First-principles data

| compound | space group | case | method | remark | result |
|---|---|---|---|---|---|
| Si | Fd-3m | in biaxial tension in (110), equal strains in the plane, free along its normal | r2SCAN | - | lowest phonon frequency (over a small supercell's wavevectors without the translations, negative if imaginary, at 14% biaxial strain) 3.99 THz |
| cubic Cu | Fm-3m, No. 225 | [100] tensile test at a constant confining pressure of 4 GPa, other stresses relaxed, stress and strain measured from the hydrostatically compressed state | r2SCAN | past the first instability in r2SCAN | lowest phonon frequency (over a small supercell's wavevectors without the translations, negative if imaginary, at 10% tensile strain) 2.24 THz; lowest phonon frequency (over a small supercell's wavevectors without the translations, negative if imaginary, at 12.5% tensile strain) 1.78 THz; lowest phonon frequency (over a small supercell's wavevectors without the translations, negative if imaginary, at 20% tensile strain) -1.12 THz; lowest phonon frequency (over a small supercell's wavevectors without the translations, negative if imaginary, at 32.5% tensile strain) -2.69 THz |
| tetragonal molybdenum silicide (MoSi2) | I4/mmm, No. 139 | C11b-type structure, fully relaxed shear deformation in the (001)[110] system | r2SCAN | - | lowest phonon frequency (over a small supercell's wavevectors without the translations, negative if imaginary, at 21% shear strain) 2.89 THz |
| cubic Ir | Fm-3m, No. 225 | uniaxial tension along [100] superimposed on a constant hydrostatic tensile stress of 2 GPa, other stress components relaxed, stress and strain relative to the hydrostatic state | r2SCAN | past the first instability in r2SCAN | lowest phonon frequency (over a small supercell's wavevectors without the translations, negative if imaginary, at 12.5% tensile strain) -1.92 THz; lowest phonon frequency (over a small supercell's wavevectors without the translations, negative if imaginary, at 15% tensile strain) -2.82 THz; lowest phonon frequency (over a small supercell's wavevectors without the translations, negative if imaginary, at 17.5% tensile strain) -3.35 THz |
| hexagonal N4Si3 | P6_3/m, No. 176 | β-Si3N4 structure, uniaxial compression along [2-1-10], all other stress components relaxed | r2SCAN | the structure may change to another form before the highest stress | lowest phonon frequency (over a small supercell's wavevectors without the translations, negative if imaginary, at 24% compressive strain) 3.69 THz |
| NiSi | Pnma | MnP-type structure, axes b < a < c, in compression along [100], other stresses relaxed | r2SCAN | - | lowest phonon frequency (over a small supercell's wavevectors without the translations, negative if imaginary, at 12% compressive strain) 2.78 THz |
| rhombohedral lithium niobium oxide (LiNbO3) | R3c, No. 161 | LiNbO3-type phase, stretched in the [0001] direction under uniaxial stress conditions | r2SCAN | - | lowest phonon frequency (over a small supercell's wavevectors without the translations, negative if imaginary, at 10% tensile strain) 3.24 THz |
| MgO | Fm-3m | in shear on (111) along [11-2], other stresses relaxed | r2SCAN | past the first instability in r2SCAN | lowest phonon frequency (over a small supercell's wavevectors without the translations, negative if imaginary, at 21% shear strain) -1.91 THz; lowest phonon frequency (over a small supercell's wavevectors without the translations, negative if imaginary, at 35% shear strain) -9.10 THz |
| cubic Ge | Fd-3m, No. 227 | under negative hydrostatic pressure | r2SCAN | - | lowest phonon frequency (over a small supercell's wavevectors without the translations, negative if imaginary, at 12% mean linear strain) 2.13 THz |
| hexagonal gallium nitride (GaN) | P6_3mc, No. 186 | wurtzite, [2-1-10] tension at a fixed hydrostatic pressure of 4 GPa, other stress components relaxed, stress and strain relative to the hydrostatic state | r2SCAN | - | lowest phonon frequency (over a small supercell's wavevectors without the translations, negative if imaginary, at 20% tensile strain) 2.83 THz |
| rhombohedral aluminum oxide (Al2O3) | R-3c, No. 167 | corundum-type, under uniaxial compressive stress along [10-10] | r2SCAN | - | lowest phonon frequency (over a small supercell's wavevectors without the translations, negative if imaginary, at 16% compressive strain) 5.28 THz; lowest phonon frequency (over a small supercell's wavevectors without the translations, negative if imaginary, at 18% compressive strain) 4.84 THz |
| cubic Fe | Im-3m, No. 229 | [111] tensile deformation with full transverse and shear relaxation | PBEsol | past the first instability in PBEsol | lowest phonon frequency (over a small supercell's wavevectors without the translations, negative if imaginary, at 25% tensile strain) 2.88 THz |
| rhombohedral lithium tantalum oxide (LiTaO3) | R3c, No. 161 | LiNbO3-type phase, stretched in the [10-1-1] direction under uniaxial stress conditions | r2SCAN | - | lowest phonon frequency (over a small supercell's wavevectors without the translations, negative if imaginary, at 7.5% tensile strain) 2.46 THz |
| Rh | Fm-3m | in compression along [111], other stresses relaxed | r2SCAN | run without spin, though a magnetic state lies lower at the highest stress; past the first instability in r2SCAN | lowest phonon frequency (over a small supercell's wavevectors without the translations, negative if imaginary, at 12% compressive strain) -2.41 THz; lowest phonon frequency (over a small supercell's wavevectors without the translations, negative if imaginary, at 14% compressive strain) -4.62 THz |
| SiO2 | P3121 | α-quartz structure, in shear on (11-20) along [0001], other stresses relaxed | r2SCAN | the indices depend on the axes' setting, which may be turned 180° about c from the usual one | lowest phonon frequency (of the zone-centre optical modes, negative if imaginary, at 9.6% shear strain) 2.01 THz |
| hexagonal aluminum nitride (AlN) | P6_3mc, No. 186 | wurtzite, uniaxial strain perpendicular to the (0001) plane, in-plane lattice parameters fixed | r2SCAN | - | lowest phonon frequency (over a small supercell's wavevectors without the translations, negative if imaginary, at 15% tensile strain) 4.70 THz |